gas-phase dissociative electron attachment e⁻ + SiH2(nBu) → SiH2⁻ + nBu
functional: ωB97M-V//ωB97X-D3(BJ)
remark: not checked against measurements
minimum energy thermochemically required for the reaction at 0 K: 1.52 eV

gaseous Ti(CH2SiMe3)Cl3, name: trichloro(trimethylsilylmethyl)titanium
functional: ωB97X-D3(BJ)
net Hirshfeld charge on the Ti atom: 0.44 e
Hirshfeld charge on the trimethylsilylmethyl ligand: -0.02 e
minimum Hirshfeld charge on a single Cl atom: -0.15 e
maximum Hirshfeld atomic charge q_max(Cl): -0.13 e